DFT results

compound & space group & case & theory & result & observed \\
\hline
Heusler InMnPd$_{2}$ & - & - & r²SCAN & density 9.80 g/cm³; energy above competing phases -4 meV/atom; cohesive energy 4.02 eV/atom; states at Fermi level 0.41 per eV per atom & - \\
Bi$_{3}$O$_{12}$RuSr$_{2}$ & P-1 & - & r²SCAN & density 7.15 g/cm³; energy above competing phases 46 meV/atom; cohesive energy 4.33 eV/atom & - \\
BaHg3Fe2Os2O12 & Pn-3 & - & r2SCAN+rVV10 & density 9.98 g/cm³; energy above competing phases 61 meV/atom; cohesive energy 4.58 eV/atom & - \\
CoGe$_{2}$Ni$_{2}$ & Pbcm & - & r²SCAN & density 8.57 g/cm³; cohesive energy 4.51 eV/atom; states at Fermi level 0.467 per eV per atom & - \\
O$_{6}$SnSr$_{2}$W & P-1 & - & r²SCAN & density 6.36 g/cm³; energy above competing phases 52 meV/atom; cohesive energy 5.81 eV/atom & - \\
GaSnSbSe5 & P21/m & - & r2SCAN+rVV10 & density 5.51 g/cm³; energy above competing phases 12 meV/atom; cohesive energy 3.31 eV/atom & - \\
Co$_{2}$CuO$_{3}$ & P6$_{3}$mc & - & r2SCAN+U & density 6.02 g/cm³; energy above competing phases 68 meV/atom & - \\
Ag$_{2}$CoFe & P4/mmm & - & r²SCAN & density 9.42 g/cm³; energy above competing phases 286 meV/atom; cohesive energy 3.61 eV/atom; states at Fermi level 0.40 per eV per atom & - \\
AcCoO$_{3}$ & R-3c & - & r²SCAN & density 9.31 g/cm³; cohesive energy 5.89 eV/atom & - \\
MgO$_{3}$V & Imma & - & r2SCAN+U & density 3.76 g/cm³; energy above competing phases 37 meV/atom & - \\
delafossite CuN$_{2}$Nb & - & - & SCAN & density 6.21 g/cm³ & - \\
Ba$_{2}$O$_{6}$Ru & P-3m1 & - & r²SCAN & density 6.19 g/cm³; energy above competing phases 81 meV/atom; cohesive energy 4.90 eV/atom & - \\
LaNb$_{8}$O$_{14}$ & Pbam & - & r²SCAN & density 6.51 g/cm³; energy above competing phases 14 meV/atom; cohesive energy 6.92 eV/atom; states at Fermi level 0.16 per eV per atom & - \\
BiO$_{5}$Sr$_{3}$ & P1 & - & r²SCAN & density 5.92 g/cm³; energy above competing phases 31 meV/atom; cohesive energy 4.85 eV/atom & - \\
rocksalt yttrium monoantimonide & Fm-3m & - & r2SCAN+rVV10 & density 5.92 g/cm³; cohesive energy 4.97 eV/atom; states at Fermi level 0.111 per eV per atom & density = 5.97 g/cm³ (298 K), cohesive energy = 911 kJ/mol (heats of formation) \\
F$_{6}$InSiTl & Fm-3m & - & r2SCAN+rVV10 & density 5.28 g/cm³; energy above competing phases 16 meV/atom; cohesive energy 4.47 eV/atom & - \\
Ba2CaY2C3 & P21/m & - & r²SCAN & density 3.56 g/cm³; energy above competing phases 67 meV/atom; cohesive energy 4.88 eV/atom; states at Fermi level 0.44 per eV per atom & - \\
Mg3IrO6 & Ia-3 & - & r²SCAN & density 5.62 g/cm³; cohesive energy 4.98 eV/atom & - \\
Zr2TiC3 & P-3m1 & - & r²SCAN & density 6.09 g/cm³; energy above competing phases 56 meV/atom; cohesive energy 7.42 eV/atom; states at Fermi level 0.13 per eV per atom & - \\
As$_{4}$La$_{2}$Sr$_{3}$ & P4$_{1}$2$_{1}$2 & - & r²SCAN & density 5.21 g/cm³; energy above competing phases 45 meV/atom; cohesive energy 4.28 eV/atom & - \\
NbVS3 & P321 & - & r2SCAN+rVV10 & density 4.65 g/cm³; energy above competing phases 12 meV/atom; cohesive energy 5.55 eV/atom & - \\
Ga$_{2}$O (digallium monoxide) & P2$_{1}$/c & - & r²SCAN & density 5.09 g/cm³; energy above competing phases 52 meV/atom; cohesive energy 3.97 eV/atom; states at Fermi level 0.07 per eV per atom & Ga2O (phase not stated): density = 4.77 g/cm³ \\
BeO$_{20}$Ti$_{11}$ & P-1 & - & r2SCAN+U & density 4.02 g/cm³; energy above competing phases 37 meV/atom & - \\
Br$_{7}$GePtSm & P2$_{1}$/m & - & r2SCAN+rVV10 & density 5.23 g/cm³; energy above competing phases 44 meV/atom & - \\
AgClF & P4$_{1}$ & - & r²SCAN & density 4.52 g/cm³; energy above competing phases 39 meV/atom; cohesive energy 2.56 eV/atom & - \\
LuO$_{3}$V perovskite & - & - & r2SCAN+U & density 8.31 g/cm³; energy above competing phases -21 meV/atom & - \\
Ni2BeAs2 & P63mc & no spin & r2SCAN+rVV10 & density 6.95 g/cm³; cohesive energy 4.25 eV/atom; states at Fermi level 0.356 per eV per atom & - \\
CaFe2O4-type CrNaO$_{4}$Ti & - & - & r2SCAN+U & density 4.33 g/cm³; energy above competing phases -11 meV/atom & - \\
Li$_{2}$C$_{2}$O$_{4}$·10H$_{2}$O & P-1 & - & r2SCAN+rVV10 & density 1.58 g/cm³; energy above competing phases 37 meV/atom; cohesive energy 3.96 eV/atom & - \\
Sc2TaWFe8 & P3m1 & - & r²SCAN & density 9.03 g/cm³; cohesive energy 5.14 eV/atom; states at Fermi level 0.699 per eV per atom & - \\
La4Sb3As & Pm-3m & - & r2SCAN+rVV10 & density 6.16 g/cm³; energy above competing phases 36 meV/atom; cohesive energy 5.11 eV/atom; states at Fermi level 0.05 per eV per atom & - \\
Cu$_{9}$O$_{8}$Pb$_{2}$ & P-1 & - & r2SCAN+U+rVV10 & density 6.81 g/cm³; states at Fermi level 0.129 per eV per atom & - \\